Computed values

Q: What does DFT-PBEsol give for Y3As2Bi (P-3m1) (-1.6% biaxial strain in the (0001) plane)?
A: The cell volume per atom is 25 A^3/atom.

Task: estimate the HSE03 result for In2Al2N3P (Cm).
Answer: cell volume per atom 15 A^3/atom

Q: What does r2SCAN+rVV10 give for the Sr-Pd-Al compound SrPdAl3 (I4mm)?
A: The cell volume per atom is 21 A^3/atom.

Q: What does DFT (LDA) give for Cd4MgZnSe5Te (Cm) (-3% equibiaxial strain in (001))?
A: The cell volume per atom is 27 A^3/atom.